Computed values

crystal, case, method, remark, result
"cleavage of the Si–C bond in Si(OSiH₃)₂(OH)-CH₃, a molecular model of low-k organosilicate glass, by the NH₂O⁻ ion in water", "3 extra explicit H2O, [etchant] = 1 M, associative pathway", r2SCAN-D4/SMD//B3LYP-D4, "this method missed its lab check; B3LYP-D4 and ωB97M-V disagree, so the saddle may be misplaced", "Gibbs energy barrier at 25 °C (largest rise from the reactants or any minimum reached first) 137.3 kJ/mol; log10 of the Eyring rate per bond in s⁻¹ (25 °C, 1 mol/L of etchant) -11.3"
an O dangling bond (backed by one Si) near the interface of SiO2 on Si(111), 4.2 Å into the amorphous SiO2 from interface 1, HISS, one site in one model; shallow levels aren't counted; the defect moves or rebonds away from this site; its rebonding leaves an atom further out short of a bond, stable charge with the Fermi level at the VBM of Si 1 e; stable charge with the Fermi level at the CBM of Si 0.00 e